Ir in Fm-3m, No. 225, phosphorus replacing iridium at the 60-degree (1/2)⟨110⟩ dislocation, b = 1/2⟨110⟩, line direction ⟨110⟩, slip plane (111), defect spacing of 8.1 Å along the line by r2SCAN on PBEsol geometries (remark: this method missed its lab check in other metals) → binding energy to the dislocation (positive if they attract) 1.62 eV
Si in Fd-3m, No. 227, positive (interstitial-type) Frank partial with an Cr interstitial, Burgers vector 1/3⟨111⟩, line along ⟨110⟩, fault plane (111), core structure: 5/7 ring, with every atom fourfold, one defect per 15.4 Å of line by r2SCAN (remark: this method missed its lab check) → binding energy to the dislocation (positive if they attract, Fermi level 0.16 eV above the valence band) 0.38 eV, binding energy to the dislocation (positive if they attract, Fermi level 0.42 eV above the valence band) 0.63 eV
C1 Si1 in P63mc, No. 186, B_Si at the C-core 90° Shockley partial in the basal plane, 4H polytype, Burgers vector 1/3⟨1-100⟩, line along ⟨11-20⟩, glide plane (0001), core structure: glide set, with the double-period reconstruction, one defect per 12.3 Å of line by r2SCAN (remark: this method missed its lab check in Si) → binding energy to the dislocation (positive if they attract, charge -1) 0.46 eV, binding energy to the dislocation (positive if they attract, charge 0) 1.28 eV
Mo in Im-3m, Re on Mo's site at the 1/2⟨111⟩ screw dislocation, Burgers vector 1/2⟨111⟩, line along ⟨111⟩, one defect per 8.1 Å of line by PBEsol (remark: the same calculation in r2SCAN missed its lab check in other metals) → binding energy to the dislocation (positive if they attract) 0.13 eV